Simulation summary

- short-circuited Mo(110)/Pca2_1-ZrO₂(001)/Mo(110) heterostructure, 8 cation planes thick, bcc Mo strained to fit the film, abrupt single-domain model, polarization counted from cubic fluorite, with 1/2 O added for each outermost cation at its top interface, polarized toward the top interface, at the interface that the polarization points toward: r2SCAN+rVV10 (remark: not checked against measurements) interfacial O–Mo contact density (O in the film, Mo in the electrode) 20.0 per nm², shortest O(film)–Mo(electrode) distance 2.09 Å, interatomic distance averaged over O(film)···Mo(electrode) contacts 2.19 Å, interfacial Zr–Mo contact density (Zr in the film, Mo in the electrode) 25.0 per nm², shortest Zr(film)–Mo(electrode) distance 2.92 Å, interatomic distance averaged over Zr(film)···Mo(electrode) contacts 3.29 Å
- shorted capacitor of polar (Pca21) ZrO2 (001) on Ti-ended TiN(111) and under Mo(110), 8 cation planes thick, rock-salt TiN and bcc Mo strained to fit the film, abrupt single-domain model, polarization counted from cubic fluorite, polarized away from the top interface, at the interface that the polarization points away from: r2SCAN+rVV10 (remark: not checked against measurements) interfacial O–Mo contact density (O in the film, Mo in the electrode) 18.8 per nm², shortest O(film)–Mo(electrode) distance 2.08 Å, interatomic distance averaged over O(film)···Mo(electrode) contacts 2.19 Å, interfacial Zr–Mo contact density (Zr in the film, Mo in the electrode) 27.5 per nm², shortest Zr(film)–Mo(electrode) distance 2.92 Å, interatomic distance averaged over Zr(film)···Mo(electrode) contacts 3.40 Å